Mg3Sc4Hf in P4/mmm, (110) surface, 9.1 Å film / DFT-r2SCAN / WF: 3.38 eV